Simulation summary

According to r2SCAN, TiWC2 [#166] has an average Ti Bader charge of 1.79 e, an average W Bader charge of 1.72 e and an average C Bader charge of -1.76 e.
At the GW (G₀W₀@r2SCAN) level, Ti3GeO7 [#11] shows a computed E_gap of 3.38 eV.
According to r2SCAN, Ru2AlGe [P4/mmm] has an electron occupation of the 4p subshell per germanium atom of 2.6 and a band center ε_4p − EF of occupied Ge states of -4.63 eV.
According to r2SCAN, Ni4RuGa5 [#123] (remark: metallic, and in good metals electrons carry most of the heat) has a K/μ of 2.75, a longitudinal speed of sound of 5.43 km s⁻¹, a shear sound velocity of 2.69 km s⁻¹, a Debye-averaged speed of sound of 3.02 km s⁻¹, a Debye characteristic temperature of 389 K and a glass limit of κ_lat of 1.1 W/(m·K).
At the r2SCAN level, CrN [#216] shows a N_3d(EF) of Cr in states/(eV·Cr atom) of 0.46 and a N_2p(EF) of N in states/(eV·N atom) of 0.11.
According to r2SCAN+rVV10 shifted to the HSE06 gap, Cu2CdTe3O8Cl2 [P2/c] has a threshold energy for direct absorption of 1 per micrometer of 3.90 eV, a computed blueshift of the absorption onset from the bandgap of 0.02 eV, a threshold energy for direct absorption of 10 per micrometer of 4.02 eV, a linear absorption coefficient (direct transitions, 589 nm) of 0.00 per μm and a η_max of an ideal 0.5 μm thick solar cell (direct transitions only) of 0.1 %.
According to r2SCAN, TiTa2Ir [#131] has a maximum ρλ over the transport axes of 16.1 ×10⁻¹⁶ Ω m².
At the HSE06 level, RbSbS3 [P21] shows a computed E_gap of 2.49 eV.
At the r2SCAN+rVV10 level, C20H14O2S2 [#15] shows an electron effective mass along [100] of 5.9 m₀, an electron mass parallel to the b-axis of 9.1 m₀ and a me* (⊥ ab) of 28 m₀.
According to HSE06, CuCoPtS4 [#74] has a computed direct band gap of 1.83 eV, a bandgap calculated with spin–orbit coupling (SOC) of 1.17 eV and a computed min. direct gap (incl. SOC) of 1.83 eV.
At the r2SCAN level, Y2Ir3ZnSi4 [#115] shows an electron occupation of the 4d subshell per yttrium atom of 2.2, a band center ε_4d − EF of occupied Y states of -2.84 eV, an electron occupation of the 5d subshell per iridium atom of 8.2, a band center ε_5d − EF of occupied Ir states of -3.38 eV, an electron occupation of the 3d subshell per zinc atom of 9.9 and a band center ε_3d − EF of occupied Zn states of -7.88 eV.
At the r2SCAN+rVV10 level, K3PbNp3S8 [R-3m] shows a current spin polarisation P of 100 %.